Calculated properties

* ZnB2C8N8 (P-3m1): r2SCAN+rVV10 valence-band hole effective mass within the ab plane 4.7 m0, effective mass of holes in the c direction 23 m0
* FrMnAtO6 (P312): r2SCAN+U shifted to the HSE06 gap calculated absorption threshold measured from the band-gap energy 0.24 eV, optical absorption edge at 10 μm⁻¹ (direct transitions only) 3.20 eV, optical absorption coefficient for vertical transitions at a wavelength of 589 nm 0.00 per μm, ideal PCE at 0.5 μm absorber thickness (direct transitions only) 7.4 %
* Y2FeAgC (P4/mmm): r2SCAN C11 203 GPa, C12 37.6 GPa, C13 39.4 GPa, C33 257 GPa, C44 40.4 GPa, C66 37.7 GPa
* Co2SiO4 (Imma): HSE06 calculated smallest valence-to-conduction band separation at the same k-point 3.84 eV
* MgIn4Ga (C2/m): r2SCAN imaginary part of the interband dielectric function at 3 eV 4.6, imaginary part of the interband dielectric function at 5 eV 0.93
* Zn2Pd5Sc (I4/mmm): r2SCAN imaginary part of the interband dielectric function at 0.5 eV 61, imaginary part of the interband dielectric function at 0.75 eV 54, imaginary part of the interband dielectric function at 1 eV 37, imaginary part of the interband dielectric function at 1.25 eV 19, imaginary part of the interband dielectric function at 1.5 eV 20, imaginary part of the interband dielectric function at 2 eV 21
* NpTl2I2Cl4 (I4/mmm): r2SCAN+U average volume per atom 35.1 A^3/atom
* SnAg3Y3S8 (R-3m): r2SCAN sulfur 3p occupation number per atom 4.8, VBM-referenced center of mass of the occupied S 3p partial DOS -2.66 eV
* Hf3Pd5 (P4/mmm): r2SCAN bare Drude plasma energy 4.35 eV, smallest principal value of unscreened ħω_p 3.41 eV, lowest-energy plasmon 11.41 eV, αs (opaque sample) 49 %, light transmittance τv of a 10 nm layer 45 %, width of the energy range where the principal components of Re ε differ in sign 0.00 eV
* In3Te (P6_3/mmc): r2SCAN+rVV10 Vzz(In) -3.96 ×10²¹ V/m², asymmetry parameter of the electric field gradient at In 0.17, magnitude of the In quadrupole coupling constant 73.9 MHz, highest-frequency In NQR line 12.3 MHz, Vzz(Te) -4.96 ×10²¹ V/m², asymmetry parameter of the electric field gradient at Te 0.00
* AuRb2HCl6 (I4/mmm): r2SCAN+rVV10 magnitude of the H quadrupole coupling constant 0.032 MHz, highest-frequency H NQR line 0.024 MHz
* Sc2CoO4 (Fd-3m): r2SCAN+U calculated smallest valence-to-conduction band separation at the same k-point 3.71 eV
* SrNi2As2O8 (R-3): r2SCAN+U electron DOS effective mass 0.41 m0, effective conduction band density of states (300 K) 6.7e+18 per cm³, energy offset of the next same-spin conduction band 0.52 eV, effective mass (holes) 6.9 m0, DOS effective mass m*_DOS (holes) 5.8 m0, Nv at 300 K 3.5e+20 per cm³
* PtRhCa2N (P4/mmm): r2SCAN σ_abs/V for a small spherical nanoparticle in water at λ = 400–700 nm 27 μm²/μm³, σ_abs/V for a small spherical nanoparticle in water at λ = 700–1350 nm 5.1 μm²/μm³
* ZnRhHf4 (P4/mmm): r2SCAN average volume per atom 19.1 A^3/atom
* RhFe4Ti (F-43m): r2SCAN imaginary part of the interband dielectric function at 0.5 eV 58, imaginary part of the interband dielectric function at 0.75 eV 56, imaginary part of the interband dielectric function at 1 eV 64, imaginary part of the interband dielectric function at 1.25 eV 38, imaginary part of the interband dielectric function at 1.5 eV 41, imaginary part of the interband dielectric function at 2 eV 28
* Lu2Ba3O5Te (P4/mmm): r2SCAN distance to the convex hull 0.0 meV atom⁻¹, cohesive energy 6.03 eV atom⁻¹, crystal density 7.18 g/cm³, E_form (SOC) -3.183 eV atom⁻¹
* BiIrAs (P2_1/c): r2SCAN calculated smallest same-k valence-to-conduction gap with SOC 0.30 eV
* GaYBr (P-3m1): r2SCAN+rVV10 NN Ga–Ga separation 2.45 Å, shortest Y–Ga bond length 2.91 Å, shortest Y–Br bond length 2.94 Å
* AuNiV2 (P4/mmm): r2SCAN Vzz(V) 1.03 ×10²¹ V/m², asymmetry parameter of the electric field gradient at V 0.93, magnitude of the V quadrupole coupling constant 1.29 MHz, highest-frequency V NQR line 0.250 MHz, Vzz(Ni) -1.03 ×10²¹ V/m², asymmetry parameter of the electric field gradient at Ni 0.00
* Y2GeSi (P21/m): r2SCAN (remark: metallic, and in good metals electrons carry most of the heat) B/G 1.36, longitudinal elastic wave velocity (vl) 5.83 km/s, shear sound velocity 3.55 km/s, average sound velocity 3.92 km/s, Debye temperature 416 K, κph,min 0.91 W/m-K
* CuSrSi2 (Pnma): r2SCAN imaginary part of the interband dielectric function at 3 eV 14, imaginary part of the interband dielectric function at 5 eV 7.9
* ThRb2Br4F2 (C2/m): r2SCAN+rVV10 heat of formation -2.63 eV atom⁻¹
* Zn2Ag3Mg4 (C2/m): r2SCAN C44 24.1 GPa, C55 23.2 GPa, C66 41.5 GPa, C15 25.2 GPa, C25 -24.5 GPa, C35 -0.7 GPa